Computed values

## amorphous InGaZnO4 (cooled at 3 K/ps), O atom (bonded to 3 In and 1 Ga; 3.29 Å from the defect) at an O vacancy holding two H (charge 0; as two H on metals; the missing O was bonded to 2 In and 1 Ga; nearest metals Ga at 1.9 Å, In at 2.0 Å, In at 2.5 Å, Zn at 3.1 Å and Ga at 3.4 Å)
r2SCAN results
remark: such values missed their lab check; a learned potential made the glass
¹⁷O C_Q: 4.25 MHz
quadrupole asymmetry parameter η: 0.07